First-principles data

KSnSb [R3m] by HSE06 → calculated minimum direct band gap 0.809 eV
CaCd5As4 [P-3m1] by LDA → density of electronic states g(E) within roughly 0.2 eV on either side of the Fermi level 0.159 states/eV per atom
Co4PdPt3 [I4/mmm] by PBEsol+SOC → magnetization M 1.1 μB per atom
Cu5InSb [P4/mmm] by PBEsol → volume per atom 15 Å^3/atom
CdHg5Te6 [P3m1], -0.8% uniaxial strain along [0001] by HSE06 → strain energy per atom 0.332 meV atom⁻¹, stress along the uniaxial loading direction (positive for tension) -0.386 GPa
Ag2HgPbTe4 [I-42m] by PET-OMat-S (machine-learned potential) → volume per atom 36 Å^3/atom
AgAuTe2 [C2/m] by r2SCAN → volumetric mass density 8.472 g/cm^3, mean nearest-neighbour distance 2.703 angstrom, a 8.322 angstrom, length of lattice vector b 4.045 angstrom, unit cell dimension c 7.132 angstrom, β (conventional cell) 113.9 deg
MgZnSeTe [Cc] by LDA+U → conduction-band effective mass 0.13 m_e
Mo5Ru [P4/mmm] by PET-MAD-S 1.6 (machine-learned potential) → volume per atom 15 Å^3/atom
WPd2Ag [P4/mmm] by r2SCAN → a 2.783 angstrom, unit cell dimension c 8.020 angstrom, volumetric mass density 13.48 g/cm^3, mean nearest-neighbour distance 2.747 angstrom
InAl3AsSb3 [Cm] by TASK → harmonic mean of the directional hole effective masses 0.217 m_e
Cd7Se6Te [R3m] by MACE-MPA-0 (machine-learned potential) → bulk modulus B0 38 GPa